PW6B95-D3(BJ)//ωB97X-D3(BJ) run on the reactant complex of the gas-phase ligand exchange CrO2Cl2 + AlI3 → CrO2ClI + AlClI2, singlet (remark: not checked against measurements) finished: relative enthalpy at 298 K (vs. separated reactants) = -68.9 kJ mol⁻¹
ωB97M-V/SMD//B3LYP-D4 run on Si–O bond cleavage in Si(OH)3-OSiH3 (a cluster model of SiO2) by HF2⁻ in aqueous solution, 4 further explicit waters, etchant at 1 mol/L, associative path (remark: this method missed its lab check) finished: adduct-intermediate electronic energy measured from the reactants at infinite separation = -43.4 kJ mol⁻¹
ωB97M-V//r2SCAN+rVV10 run on NiF2(110), reaction Ni* + 2 F* + 2 Si(CH3)3(OCH3)(g) → Ni vacancy + Ni(OCH3)2(g) + 2 SiF(CH3)3(g) at a top Ni atom (originally bonded to 5 F), 1.20 nm² cell (remark: r2SCAN+rVV10 missed its lab check on which materials etch) finished: energy change of the overall reaction per etched atom = 5.09 eV
r2SCAN meta-GGA run on MoSi2 (I4/mmm), Si-site vacancy (VSi) (remark: this method missed its lab check on diffusion in compounds; may not be converged with the cell's size) finished: Q⊥c (formation plus migration), stoichiometric crystal at 300 °C = 2.96 eV, activation energy for diffusion along c (formation + migration), stoichiometric crystal at 300 °C = 3.68 eV
rev-vdW-DF2 run on bare Si(001) slab with the (2×1) reconstruction, band of the wag of GeH2 bonded to Ge (mixed with the wag of H bonded to Ge and Si; the higher in wavenumber of 2 such; one mode per cell) at the reacting site after the step Ge2H6(g) → Ge2H5* + H* (at the two atoms of one dimer (bare Ge and bare Ge)), 2.4 nm² cell (remark: not checked against measurements; the product may have lower forms) finished: IR intensity per cell with the field normal to the surface = 19 km/mol
r2SCAN on HSE06 geometries run on 4H-SiC (P6_3mc), Mg-O pair (Mg(Si)–O(i)), 4H polytype, charge +1, spin 1/2, on the quasi-cubic site of Si, about C1 symmetry, nucleus: Si with 4 C at 1.86 to 1.88 Å, 1.86 Å from the atom with the most spin, the lower in isotropic coupling's size of 2 such finished: Voronoi spin population of the atom = 0.001 electrons
DFT-LDA run on ZrO2:Er (Pca2₁, 6.25% cation-site substitution, 1.56% of O sites vacant for charge balance), (001) film at +2% biaxial strain, one quasi-random Zr30Er2O63 cell (remark: not checked against measurements; 4f levels left out) finished: calculated band gap (counting any defect levels) = 3.29 eV
r2SCAN meta-GGA run on H at an interstitial site near the interface between HfO2/SiO2 and strained Si0.5Ge0.5(001) (in-plane lattice parameter of Si), 1.3 Å into the amorphous SiO2 from interface 1, the upper (001) face of Si0.5Ge0.5 against SiO2, bonded to 1 Si at charge +1, bonded to 1 Si at charge -1 (remark: one site in one model; its rebonding leaves an atom further out short of a bond; not converged with the cell's size; the same calculation in HSE06 missed its lab check) finished: U_eff = E(q+1) + E(q−1) − 2E(q) at q = 0 = -0.30 eV